Computed values

compound, case, functional, remark, core-electron binding energy shift ΔCEBE of Ga 2p from the Ga mean in the defect-free film [eV]
"InGaZnO4 (amorphous, low density, 5.53 g/cm³)", "Ga atom (neighbours O at 1.86, 1.87, 1.90, 1.95 and 2.17 Å; nearest metal In at 3.04 Å; 2.59 Å from the defect) at interstitial H (charge +1; as a hydroxyl; nearest metals Ga at 2.4 Å, Ga at 2.6 Å, Zn at 2.6 Å, Zn at 2.9 Å and Ga at 3.0 Å)", r2SCAN ΔSCF, "not checked against measurements; a learned potential made the glass; without the cell's charged background, about 0.2 eV higher per unit of positive charge", 0.22